monoclinic HfO2 (P21/c), Ti on Hf's site next to interstitial H, net spin 1 μB at charge 0 and 0 μB at charge -1, in a metastable form at charge 0 by HSE06 (remark: one charge is never the lowest (negative U); a lower electronic state was found; one vibration describes it poorly; the host also self-traps holes; such barriers missed their lab check, and real ones can be far lower) → classical capture barrier from the configuration-coordinate curves (hole capture at charge -1) 0.55 eV, Marcus capture barrier (hole capture at charge -1) 0.22 eV
bixbyite In2O3 (Ia-3), interstitial F, net spin 1 μB at charge 0 and 0 μB at charge -1 by DD-r²SCAN (remark: one vibration describes it poorly; the host also self-traps holes; from an extrapolated curve; such barriers missed their lab check, and real ones can be far lower) → classical capture barrier from the configuration-coordinate curves (hole capture at charge -1) 0.02 eV, Marcus capture barrier (hole capture at charge -1) 0.00 eV
β-Ga2O3 (C2/m), Zr on Ga's site next to a vacancy of O, on the Ga site with 6 O neighbours at a mean 2.00 Å and the O site with 3 Ga neighbours at a mean 1.87 Å, net spin 0 μB at charge +1 and 1 μB at charge 0 by DD-r²SCAN (remark: the pair isn't bound at some charges; such barriers missed their lab check, and real ones can be far lower) → classical capture barrier from the configuration-coordinate curves (electron capture at charge +1) 0.08 eV
alpha-quartz SiO<sub>2</sub> (No. 154), P-P pair (P<sub>Si</sub>–P<sub>Si</sub>), net magnetization 0 μB (q = +2), 1 μB (q = +1) by HISS (remark: one charge is never the lowest (negative U); the pair isn't bound at some charges; one vibration describes it poorly; such barriers missed their lab check, and real ones can be far lower) → classical capture barrier from the configuration-coordinate curves (hole capture at charge +1) 0.27 eV
monoclinic ZrO2 (P21/c), Se on O's site, on the O site with 4 Zr neighbours at a mean 2.21 Å, net spin 0 μB at charge +6 and 1 μB at charge +5, in a metastable form at charge +6 by DD-r²SCAN (remark: it has rearranged away from the named sites; one charge is never the lowest (negative U); an unsure charge correction; the carrier changes its orbital on the way; one vibration describes it poorly; the host also self-traps holes; such barriers missed their lab check, and real ones can be far lower) → classical capture barrier from the configuration-coordinate curves (hole capture at charge +5) 0.25 eV, Marcus capture barrier (hole capture at charge +5) 0.19 eV
beta-Si<sub>3</sub>N<sub>4</sub>, B-vacancy pair (B<sub>Si</sub>–V<sub>N</sub>), N site type: 3 × Si at mean 1.73 Å, spin polarization 0 μB at q = +2 and 1 μB at q = +1 by DD-r²SCAN (remark: one charge is never the lowest (negative U); from an extrapolated curve; such barriers missed their lab check, and real ones can be far lower) → classical capture barrier from the configuration-coordinate curves (electron capture at charge +2) 0.92 eV
4H-SiC, Ru at an interstitial site, net magnetization 0 μB (q = 0), 1 μB (q = -1) by r2SCAN (remark: one charge is never the lowest (negative U); from an extrapolated curve; such barriers missed their lab check, and real ones can be far lower) → classical capture barrier from the configuration-coordinate curves (electron capture at charge 0) 0.01 eV
alpha-Al<sub>2</sub>O<sub>3</sub> (No. 167), Ni at an interstitial site, net magnetization 0 μB (q = 0), 1 μB (q = -1) by HSE06 (remark: one charge is never the lowest (negative U); from an extrapolated curve; such barriers missed their lab check, and real ones can be far lower) → classical capture barrier from the configuration-coordinate curves (electron capture at charge 0) 0.35 eV, Marcus capture barrier (electron capture at charge 0) 0.34 eV
diamond cubic Si (Fd-3m), In on Si's site next to interstitial C, net spin 1 μB at charge 0 and 0 μB at charge -1 by DD-r²SCAN (remark: such barriers missed their lab check, and real ones can be far lower) → classical capture barrier from the configuration-coordinate curves (electron capture at charge 0) 0.42 eV, Marcus capture barrier (electron capture at charge 0) 0.39 eV, Marcus capture barrier (hole capture at charge -1) 0.82 eV
zinc-blende GaAs (F-43m), Mo on Ga's site, net spin 2 μB at charge +1 and 1 μB at charge 0 by r2SCAN (remark: the spin is unsure; such barriers missed their lab check, and real ones can be far lower) → classical capture barrier from the configuration-coordinate curves (electron capture at charge +1) 0.15 eV, Marcus capture barrier (electron capture at charge +1) 0.15 eV, classical capture barrier from the configuration-coordinate curves (hole capture at charge 0) 1.63 eV, Marcus capture barrier (hole capture at charge 0) 1.44 eV
ZnO, Tc substitutional on Zn, net magnetization 2 μB (q = +3), 1 μB (q = +2) by HISS (remark: the spin is unsure; from an extrapolated curve; such barriers missed their lab check, and real ones can be far lower) → classical capture barrier from the configuration-coordinate curves (electron capture at charge +3) 0.22 eV
BN (No. 216), native N interstitial, net magnetization 1 μB (q = 0), 0 μB (q = -1) by r2SCAN (remark: the carrier changes its orbital on the way; from an extrapolated curve; such barriers missed their lab check, and real ones can be far lower) → classical capture barrier from the configuration-coordinate curves (hole capture at charge -1) 1.76 eV
Si2N2O (Cmc21), P on Si's site, net spin 1 μB at charge 0 and 0 μB at charge -1 by HISS (remark: one charge is never the lowest (negative U); it has rearranged away from the named sites; one vibration describes it poorly; such barriers missed their lab check, and real ones can be far lower) → classical capture barrier from the configuration-coordinate curves (electron capture at charge 0) 0.03 eV, Marcus capture barrier (electron capture at charge 0) 0.00 eV, Marcus capture barrier (hole capture at charge -1) 0.28 eV
HfZrO4 (Pc), S on O's site, on the O site with 2 Hf + 2 Zr neighbours at a mean 2.19 Å, net spin 1 μB at charge +5 and 0 μB at charge +4, in a metastable form at charge +4 by DD-r²SCAN (remark: it has rearranged away from the named sites; one charge is never the lowest (negative U); an unsure charge correction; one vibration describes it poorly; a lower structure may be missing; the host also self-traps holes; such barriers missed their lab check, and real ones can be far lower) → classical capture barrier from the configuration-coordinate curves (hole capture at charge +4) 0.02 eV, Marcus capture barrier (hole capture at charge +4) 0.05 eV
rutile SnO<sub>2</sub>, Zn substitutional on Sn, net magnetization 2 μB (q = 0), 1 μB (q = -1) by HISS (remark: the same atoms are lower as another defect; from an extrapolated curve; such barriers missed their lab check, and real ones can be far lower) → classical capture barrier from the configuration-coordinate curves (hole capture at charge -1) 0.02 eV
InGaZnO4 (P2/m), Al on Zn's site next to a vacancy of In, with its cations ordered, on the In site with 6 O neighbours at a mean 2.19 Å, net spin 1 μB at charge +1 and 2 μB at charge 0, in a metastable form at charge +1 by DD-r²SCAN (remark: the same atoms are lower as another defect; may be a broken-symmetry spin state; one charge is never the lowest (negative U); the spin is unsure; such barriers missed their lab check, and real ones can be far lower) → classical capture barrier from the configuration-coordinate curves (hole capture at charge 0) 0.00 eV, Marcus capture barrier (hole capture at charge 0) 0.01 eV